With r2SCAN meta-GGA, we obtain for MoPt5Cu4 (space group P4/mmm) (+2% biaxial strain in the (001) plane) a lattice constant a of 2.820 Å, a lattice constant c of 17.52 Å, a density of 15.79 g/cm³, a mean distance to the nearest neighbour of 2.641 Å, a shortest distance from Mo to its first shell of neighbours of 2.737 Å and a longest distance from Mo to its first shell of neighbours of 2.820 Å. Calculations on Ta2O5 (space group C2/m) with HSE06+D3(BJ) yield a calculated band gap of 3.78 eV. In the lab, Ta2O5 (phase not stated) shows a band gap of 4.0 eV.